DFT results

[B1WC] Li3N (Cmcm, No. 63): E_onset (α = 10 μm⁻¹) = 3.633 eV, reflectivity at 589 nm = 14.40 %, refractive index at 589 nm = 2.223, optical constant k at λ = 589 nm = 0.000, refractive index at 193 nm = 1.435, optical constant k at λ = 193 nm = 1.886 [experiment: Li3N (P6/mmm): refractive index 2.12 (at 589 nm)]
[DFT (PBEsol)] LuScCu2O2Se2 (P4mm, No. 99), -4.5% axial strain along [110] at fixed cross-section: E_onset (α = 10 μm⁻¹) = 2.240 eV, reflectivity at 589 nm = 34.06 %, refractive index at 589 nm = 3.788, optical constant k at λ = 589 nm = 0.225, refractive index at 193 nm = 2.401, optical constant k at λ = 193 nm = 2.261